Calculated properties

4H polytype of SiC (P6₃mc) in which boron occupies 0.781% of the carbon sites (3.8×10²⁰ dopants per cm³), periodic array of neutral dopants, site beside 4 Si (quasi-cubic), at the undoped r2SCAN lattice, site symmetry 3m
functional: r2SCAN
remark: not checked against measurements; another form is close in energy, and other methods may prefer it
mean nearest-neighbor distance of B: 1.930 Å
shortest nearest-neighbor distance of B: 1.916 Å
longest nearest-neighbor distance of B: 1.935 Å
displacement of B from the lattice site: 0.01 Å
magnetic moment per dopant: 0.51 μB
mean nearest-neighbor distance of the replaced atom in the undoped host: 1.887 Å